{"compound": "IrPtCu2Al2", "space_group": "Fmm2", "method": "PET-OMAD-S (machine-learned potential)", "lowest optical phonon at the zone centre (negative if imaginary) [cm⁻¹]": -131.8}